Compound & Case & Theory & Remark & (0/-2) charge transition level above the VBM of Al0.25Ga0.75N [eV] \\
\hline
interstitial oxygen near the interfaces of SiO2 with the two polar faces of Al0.25Ga0.75N & 5.7 Å into the amorphous SiO2 from interface 2, the N face, (000-1), of Al0.25Ga0.75N against SiO2, bonded to 1 O + 1 Si at charge +1, bonded to 1 Ga + 1 Si at charge -2 & r²SCAN & one site in one model; includes a wider rearrangement of the stack; the defect moves or rebonds away from this site; not converged with the cell's size; its depth differs with its charge; the same calculation in HSE06 missed its lab check & 1.83 \\